Computed values

Within PBE, HfTiV2O8 in Cmm2 (+1.2% uniaxial strain along [100]) (remark: doubtful: the average over energy may be far from the value at the Fermi level itself, and can even change the other way) is found to have a spin polarisation of the electronic states near the Fermi level of 94.29 %.
Cd2SSe in P4/mmm (-1.6% uniaxial strain along [001]) was studied in r2SCAN+D4, where its min. optical phonon freq. at Γ (imag. as negative) equals 38.08 cm^-1.
InGa2P3 in #156 (on the lattice of InGa2As3) was studied in PBE, where its bulk modulus equals 34 GPa.
Within PET-OMAD-S (machine-learned potential), Ag2Cu3InSn2 in #6 (at 3 GPa) is found to have an atomic volume of 16.9 Å3/atom.
HgI in Fm-3m was studied in rSCAN, where its near-Fermi-level density of states (DOS, window half-width ≈ 0.2 eV) equals 0.585 states/eV per atom and its mean Fermi speed equals 6.826 10⁵ m/s.
MgZn5O6 in #8 (+2.4% uniaxial strain along [100]) was studied in rigid-ion Morse (force field), where its strain energy equals 2.107 meV atom⁻¹ and its σ_uniaxial (tensile > 0) equals 2.454 GPa.
Within r2SCAN, W2MoTiSi5 in #8 is found to have an atomic volume of 14.0 Å3/atom.
Within PBEsol+D3(BJ), RbNaS in #129 is found to have a ΔH_f of -1.23 eV/atom.
Within PET-MAD-S 1.6 (machine-learned potential), CaPbF4 in R-3m (+1% biaxial strain in the (0001) plane) is found to have a strain energy of 1.085 meV atom⁻¹ and a ⟨σ_∥⟩ (tension positive) of 1.119 GPa.
Within MACE-MPA-0 (machine-learned potential), PtPd2Ni3Si3 in #38 (+2.25% shear strain between [010] and [001]) is found to have a strain energy of 1.263 meV atom⁻¹ and a shear stress of 1.408 GPa.
Within rSCAN, ordered InAs0.25Sb0.75 in #156 is found to have a calculated band-gap energy of 0.00 eV.
Within PBE, ordered Ba0.5Sr0.5Cd2As2 in #164 (at 1 GPa) (remark: doubtful: the gap is so narrow that the bands may be inverted) is found to have a m_e* of 0.03 m0.